Simulation summary

Calculations on YZn₄ [Cmcm] with DFT (r2SCAN) yield a lightness (L*) of 75, an a* coordinate in CIELAB color space of 15, a CIELAB b* of 5 and a C* (CIELAB color) of 16.

With DFT (r2SCAN), we obtain for MoPd₄Pt₅ [P4/mmm] an elastic tensor component C11 of 376 GPa, an elastic tensor component C12 of 139 GPa, an elastic tensor component C13 of 198 GPa, an elastic tensor component C33 of 303 GPa, an elastic tensor component C44 of 83.0 GPa and an elastic tensor component C66 of 51.7 GPa.